{"compound": "monoclinic C₃Ge₅", "space_group": "Cm, No. 8", "system": "+2% equibiaxial strain in (001), other strain components zero", "method": "r²SCAN+SOC", "D(E) averaged from about 0.2 eV below to about 0.2 eV above EF [states/eV per atom]": 0.084}
{"compound": "Zn2GeTe4", "space_group": "I-42m", "system": "-1.5% uniaxial strain along [100]", "method": "HSE", "remark": "without LO-TO splitting", "top zone-centre optical mode [cm^-1]": 233}
{"compound": "orthorhombic TiW", "space_group": "Cmmm, No. 65", "method": "PBEsol+DMFT", "maximum dynamically screened moment of a d shell in the paramagnetic state [μB]": 0.227, "largest instantaneous d-electron local moment [μB]": 1.628, "quasiparticle mass renormalization": 1.145}
{"compound": "ScAuTe2", "space_group": "R3m", "method": "MACE-MPA-0 (machine-learned potential)", "remark": "without LO-TO splitting", "top zone-centre optical mode [cm^-1]": 192}
{"compound": "cubic Cr₄HfTi", "space_group": "F4̄3m, No. 216", "method": "HSE", "average volume per atom [Å³/atom]": 13.7}
{"compound": "trigonal Hf₂N₄NbTi", "space_group": "P3m1, No. 156", "method": "HSE", "D(E) averaged from about 0.2 eV below to about 0.2 eV above EF [states/eV per atom]": 0.309}
{"compound": "monoclinic iodine dioxide fluoride", "space_group": "Cc, No. 9", "method": "HSE06+D3(BJ)", "remark": "doubtful: it relaxed to a cell whose proportions differ from the given one's by over 8%", "computed VBM–CBM gap [eV]": 4.49}
{"compound": "rutile stannic oxide", "system": "applied [001]–[110] shear of +4.5%", "method": "PBEsol on HSE06 bands with spin–orbit coupling", "300 K electron mobility averaged over x, y and z [cm² V⁻¹ s⁻¹]": 367.9, "experiment": "SnO2 (rutile, P42/mnm): electron mobility 240 cm²/(V s) (highest reported, undoped)"}